{"formula": "TaNI₃* + HI* formation from Ta(HI)NI₃* on the (10-11) plane of ε-TaN with a terminating N layer", "xc": "rev-vdW-DF2", "remark": "this method puts whole depositions too far uphill", "ΔrE for separately adsorbed species [eV]": -1.07}
{"formula": "(2×1)-reconstructed Si(100) surface with each dimer atom capped by one Cl", "case": "O atom (in C4H12O4Ti; bonded to C and Ti, and to Si of the surface) of reacted Ti(OMe)4 (turned into C4H12ClO4Ti (with Cl from the slab, on Si)), surface coverage 0.85 nm⁻²", "xc": "HSE06 ΔSCF on r2SCAN+rVV10 geometries", "remark": "its lab check passed, but had no case like this; other products may be lower", "BE(O 1s) relative to E_vac of the surface prior to adsorption (single-line experimental calibration) [eV]": 537.82}